Ni₆Zn₂Ge (P6̄2m) | HSE | density of electronic states g(E) within roughly 0.2 eV on either side of the Fermi level: 0.456 states/eV per atom
(010)-oriented Sc₇Rh₂Se₂ surface (Imm2), film 7.0 angstroms in thickness | HSE | density of electronic states g(E) within roughly 0.2 eV on either side of the Fermi level: 0.712 states/eV per atom
Ti₂CSb (P6₃/mmc) | GGA-PBEsol | density of electronic states g(E) within roughly 0.2 eV on either side of the Fermi level: 0.666 states/eV per atom
(0001)-oriented Mg₃Au₂Ag₂ surface (R3̄m), film 13.4 angstroms in thickness | HSE (remark: doubtful) | density of electronic states g(E) within roughly 0.2 eV on either side of the Fermi level: 0.237 states/eV per atom
(112̄0)-oriented MgZnIn surface (P6̄m2), film 13.9 angstroms in thickness | HSE | density of electronic states g(E) within roughly 0.2 eV on either side of the Fermi level: 0.355 states/eV per atom
(001)-oriented NiCuAl surface (Cmcm), film 5.7 angstroms in thickness | DFT-LDA (remark: doubtful) | density of electronic states g(E) within roughly 0.2 eV on either side of the Fermi level: 0.421 states/eV per atom
(112̄0)-oriented Hf₂VCN₂ surface (P3m1), film 4.7 angstroms in thickness | r²SCAN | density of electronic states g(E) within roughly 0.2 eV on either side of the Fermi level: 0.485 states/eV per atom
RhIn₂, (101̄0)-oriented film, thickness ≈ 13 Å, Ga substituted for the outermost In | HSE | density of electronic states g(E) within roughly 0.2 eV on either side of the Fermi level: 0.364 states/eV per atom
MgScHf, (100) film, about 8 Å thick, with Ag for the outermost Mg | DFT-LDA | density of electronic states g(E) within roughly 0.2 eV on either side of the Fermi level: 1.344 states/eV per atom
TaAs2 (I4/mmm) | optB88-vdW | density of electronic states g(E) within roughly 0.2 eV on either side of the Fermi level: 0.458 states/eV per atom | Fermi-surface average of v_F: 8.846 10⁵ m/s
Y3PtPd2In3 (P-62m), (10-10) surface, 6.6 Å film | r2SCAN+SOC (remark: doubtful) | density of electronic states g(E) within roughly 0.2 eV on either side of the Fermi level: 0.757 states/eV per atom
(101̄0)-oriented MgYPd surface (P6̄2m), film 6.4 angstroms in thickness | GGA-PBEsol | density of electronic states g(E) within roughly 0.2 eV on either side of the Fermi level: 0.788 states/eV per atom